{"formula": "SiO2 GME framework at T = 250 K and p = 2.5 bar", "case": "10% CF4 in N2", "xc": "PBE-D4", "gas selectivity": 7.15}